| Compound | Case | Theory | Remark | Result |
|---|---|---|---|---|
| cubic AlAs | indium interstitial, in the lowest form on its migration path | r2SCAN meta-GGA | a rival form or path lies close; not checked against measurements | relaxation volume (charge +3, Fermi level at the valence band top) 25.8 Å³; relaxation volume (charge +3, Fermi level at the conduction band bottom) 16.3 Å³ |
| interstitial N at the coincidence interface of Si-terminated CoSi2(111) with Ti(0001) | one solute atom per 0.86 nm², matched at 7:12 surface cells, rotated by 10.9°, Ti strained by -2.2% and -2.2% | r2SCAN meta-GGA | not checked against measurements; an idealized interface, with no sites tried inside the Ti; the partner has distorted; it has slipped into the other material's first layer; the host has moments that may be an artifact; the interface was relaxed in a higher electronic state | segregation energy from its most stable form, which pushes one Co off its site into an interstice, in bulk CoSi2 (negative if bound) (most stable site) -5.45 eV |